First-principles data

Crystal & Case & Functional & Remark & Result \\
\hline
isolated slab with 8 metal-atom layers built from bulk ferroelectric Pca21 HfO2 in the (011) orientation & c as the polar axis, uptake of 5 H2O per surface in a 37 Å² cell & r2SCAN+rVV10 & this method missed its lab check; includes the effect of the field from its faces' net charge; the bare film is only metastable & energy change from the bare film (per H2O taken up, negative if favorable) -1.287 eV \\
isolated slab with 8 metal-atom layers built from bulk ferroelectric Pca21 Hf0.5Zr0.5O2 in the (101) orientation & spontaneous polarization along c, Hf and Zr on alternating atomic planes, 1 × 2 lateral cell, positive face gains and negative face loses 1 O²⁻ per 74 Å² & r2SCAN on r2SCAN+rVV10 geometries & not checked against measurements; the bare film is only metastable & energy change from the bare film (per pair of charges put on the faces, negative if favorable) -1.285 eV \\
isolated slab with 6 metal-atom layers built from bulk ferroelectric Pca21 ZrO2 in the (010) orientation & c as the polar axis, uptake of 2 NH3 per surface in a 27 Å² cell & r2SCAN+rVV10 & not checked against measurements; the bare film is only metastable & energy change from the bare film (per NH3 taken up, negative if favorable) -1.360 eV \\